According to rev-vdW-DF2, cyclo[CH2CH2CH2CH2CH2CH2]/RuAl(100) adsorption system (Al-terminated surface) has a zero-point energy change on adsorption of -0.02 eV, a net Bader charge on the adsorbate of -0.10 e, a work function change on adsorption (one adsorbate per 1.07 nm²) of -0.22 eV and a highest harmonic wavenumber of the adsorbate of 2959 cm-1.
At the scalar-relativistic LDA level, a two-atom system of uncharged P and Ir in free space (lowest electronic state found, head-on collision, by centre-of-mass energy) (remark: not checked against measurements) shows a distance of closest approach (at 1000 eV) of 0.579 Å and a distance of closest approach (at 3000 eV) of 0.4077 Å.
According to LDA on PBEsol geometries, randomly distributed Os_Al substitutional defects in Os2Al3 (I4/mmm) (6.0 per 100 lattice sites, or 10% of the Al sites, begun with parallel moments) has a density of states at the Fermi level of 0.45 states/(eV atom).
At the DLPNO-CCSD(T)/CBS//B3LYP-D4 plus ωB97M-V/SMD solvation level, the aqueous cleavage of the B-O bond of B(OH)2-OPO(OH)2 (a cluster model of borophosphosilicate glass) by water (3 further explicit waters, in pure water, associative path) (remark: this method missed its lab check; the change with temperature is unreliable) shows a log10 of the Eyring rate per bond in s⁻¹ (80 °C, in pure water) of 9.2 and a log10 of the Eyring rate per bond in s⁻¹ (160 °C, in pure water) of 8.2.
According to r2SCAN ΔSCF on r2SCAN+rVV10 geometries, a Cl atom (in C3H7Cl2Si; bonded to Si, and to Hf of the surface) of reacted Si(nPr)Cl3 (split into C3H7Cl2Si (on Hf and O) and Cl (on Hf)) on surface-hydroxylated m-HfO2(-111) (2.3 OH_t and 2.3 OH_br per nm²) (coverage 0.76 per nm²) (remark: not checked against measurements; other products may be lower) has a core-level Cl 2p3/2 binding-energy shift (relative to Cl bonded to Si in gaseous Si(nPr)Cl3) of -1.11 eV, an initial-state part of the Cl 2p3/2 shift (relative to Cl bonded to Si in gaseous Si(nPr)Cl3) of 0.19 eV and a final-state (screening) part of the Cl 2p3/2 shift (relative to Cl bonded to Si in gaseous Si(nPr)Cl3) of -1.30 eV.
According to r2SCAN+rVV10, wurtzite Al0.75Sc0.25N with Mg on 18.8% of the cation sites and compensating vacancies on 6.25% of the N sites (stress-free, one quasi-random Al27Sc12Mg9N45 cell) (remark: this method missed its lab check) has an electromechanical coupling kt² of 54.0 %.
At the PBE0-D3(BJ)/SMD//B3LYP-D4 level, the breaking of the Si–N bond by aqueous HF in a Si(OSiH3)2(NH2)-NHSiH3 cluster representing silicon oxynitride (3 further explicit waters, etchant at 1 mol/L, a second alternative to the lowest path found, associative path) (remark: this method missed its lab check; ωB97M-V's Si-N barriers are far below those from measured etch rates) shows a Gibbs energy barrier at 25 °C (largest rise from the reactants or any minimum reached first) of 66.7 kJ/mol.
At the HSE06 level, the complex formed by a Mg dopant on a Si site and a B dopant on a Si site in alpha-quartz SiO2 (charge -2, spin 1/2, about C1 symmetry, nucleus: O with 1 B at 1.45 Å and 1 Si at 1.59 Å, 2.3 Å from the atom with the most spin) shows a principal ¹⁷O hyperfine value (smallest in size) of -7.22 MHz, a principal ¹⁷O hyperfine value (middle in size) of -7.66 MHz, a principal ¹⁷O hyperfine value (largest in size) of -37.8 MHz and a core-polarization part of the isotropic ¹⁷O hyperfine coupling of 7.92 MHz.